Calculated properties

* diffusion of the Ni vacancy in bulk Pnma NiSi: rev-vdW-DF2 (remark: the same calculation in r2SCAN missed its lab check) migration energy barrier 1.91 eV
* bare MgO(100), N atom (bonded to 2 C and W, and to Mg of the surface; one of 2 alike) of intact adsorbed W(NtBu)2(NMe2)2, coverage 0.57 per nm²: PBEsol ΔSCF on r2SCAN+rVV10 geometries (remark: its lab check passed, but had no case like this) E_B(N 1s) (adsorbate-free surface E_vac = 0, calibrated to one experimental line) 402.57 eV